DFT results

At the DFT-PBE level, neutral Te_{i} in rhombohedral Pb2SeTe [R-3m] (28-atom cell, μi = μi(pure element)) (remark: doubtful: it includes the strain energy of another functional's geometry) shows a formation enthalpy of 2.66 eV.
According to DFT (LDA), neutral Vac_{Se} in trigonal Hf3S5Se [P3m1] (36-atom cell, μi = μi(pure element)) (remark: doubtful: it includes the strain energy of another functional's geometry) has a formation enthalpy of 3.70 eV.
According to SevenNet-l3i5 (machine-learned potential), a neutral P-on-B antisite in GaBP2 [R3m] (28-atom cell, from the pure elements) has a formation enthalpy of 0.12 eV.
At the PBE+D4 level, neutral H_{i} in trigonal Se [P3_121] (27-atom cell, μi = μi(pure element)) (remark: doubtful: it includes the strain energy of another functional's geometry) shows a formation enthalpy of 0.81 eV.
At the DFT-PBEsol level, a neutral Ni vacancy (11-fold site) in PtNi3Si4 [Amm2] (32-atom cell, from the pure elements) shows a formation enthalpy of 1.85 eV.
At the optB88-vdW level, a neutral Ir-on-I antisite in La2Ir2I [P63/mmc] (30-atom cell, from the pure elements) (remark: doubtful: it includes the strain energy of another functional's geometry) shows a formation enthalpy of 3.62 eV.
At the DFT-r2SCAN level, a neutral Th vacancy in ThNi2 [Fd-3m] (24-atom cell, Th-rich) shows a formation enthalpy of -1.47 eV.
According to PBE+D3(BJ), neutral Vac_{Mo} in trigonal TaMoS3Te [P3m1] (24-atom cell, μi = μi(pure element)) has a formation enthalpy of 6.54 eV.
At the DFT-PBE level, a neutral C vacancy (site 1 of 4) in ZrTa2C3 [Pmmm] (24-atom cell, from the pure elements) shows a formation enthalpy of 0.64 eV.
At the DFT-PBEsol level, neutral Sb_{i} in monoclinic Ga3AlAs3Sb [Pm] (32-atom cell, μi = μi(pure element)) (remark: doubtful) shows a formation enthalpy of 2.94 eV.
According to SevenNet-l3i5 (machine-learned potential), a neutral La-on-Pd antisite in LaPd2Ge2 [I4/mmm] (25-atom cell, from the pure elements) has a formation enthalpy of 1.60 eV.
At the MACE-MPA-0 (machine-learned potential) level, neutral Vac_{Y} in cubic YHfFe4 [F-43m] (24-atom cell, μi = μi(pure element)) shows a formation enthalpy of 1.89 eV.